crystal & system & theory & remark & Bader charge on Al in the ground state [e] & net Bader charge of the core-ionized aluminum atom, core-hole charge included [e] \\
\hline
amorphous Al2O3 with 7.2 OH per nm² & surface Al atom (bonded to 4 O, and to F of the adsorbate; 1.1 Å below the adsorbate-free surface's top heavy atom) beside reacted HF (split into F (on Al) and H (on O)), coverage 0.90 per nm² & r2SCAN on r2SCAN+rVV10 geometries & one small patch, and a learned potential made the glass; the surface is metastable, as it has a lower form; other products may be lower & 2.52 & 2.98 \\